* MoRhPt [I4mm, tetragonal]: DFT (r2SCAN) CIELAB lightness L* 87, a* (CIELAB colour) -1, CIE b* 2, C* 2
* La3NiPd3 [Imm2, orthorhombic]: DFT (r2SCAN) CIELAB lightness L* 77, a* (CIELAB colour) 3, CIE b* 3, C* 5
* YMgAu2 [P4/mmm, tetragonal]: DFT (r2SCAN) CIELAB lightness L* 88, a* (CIELAB colour) -2, CIE b* 22, C* 22
* ScHf4Fe5 [P4/mmm]: DFT (r2SCAN) CIELAB lightness L* 76, a* (CIELAB colour) 3, CIE b* 0.00, C* 3
* La6CO5 [C2/m, monoclinic]: DFT (r2SCAN) CIELAB lightness L* 62, a* (CIELAB colour) -3, CIE b* 29, C* 29
* SrLaSn6 [R-3m]: DFT (r2SCAN) CIELAB lightness L* 87, a* (CIELAB colour) 0.00, CIE b* 3, C* 3
* Sc4AuAl12 [Im-3m, cubic]: DFT (r2SCAN) CIELAB lightness L* 84, a* (CIELAB colour) -1, CIE b* 8, C* 8
* Os2Al3 [I4/mmm, tetragonal]: DFT (r2SCAN) CIELAB lightness L* 67, a* (CIELAB colour) -4, CIE b* -1, C* 4
* CaRh2Al9 [P6/mmm, hexagonal]: DFT (r2SCAN) CIELAB lightness L* 82, a* (CIELAB colour) -1, CIE b* -3, C* 3
* Ag5Zn4Al [P4/mmm, tetragonal]: DFT (r2SCAN) CIELAB lightness L* 83, a* (CIELAB colour) 0.00, CIE b* -3, C* 3
* Co2NiPd [P4/nmm, tetragonal]: DFT (r2SCAN) CIELAB lightness L* 86, a* (CIELAB colour) 1, CIE b* 2, C* 2
* Ti6IrZn [Pm-3, cubic]: DFT (r2SCAN) CIELAB lightness L* 81, a* (CIELAB colour) 1, CIE b* 7, C* 7
* La2Pt4InSn [P-3m1, trigonal]: DFT (r2SCAN) CIELAB lightness L* 71, a* (CIELAB colour) 10, CIE b* 1, C* 10
* LaY3Sb4 [Cmmm]: r2SCAN+rVV10 CIELAB lightness L* 68, a* (CIELAB colour) 0.00, CIE b* 1, C* 1
* Zr2Ir2Sn [P4/mbm, tetragonal]: DFT (r2SCAN) CIELAB lightness L* 77, a* (CIELAB colour) 0.00, CIE b* 2, C* 2
* Sc3RuCu2 [Cmmm]: DFT (r2SCAN) CIELAB lightness L* 71, a* (CIELAB colour) -2, CIE b* 0.00, C* 2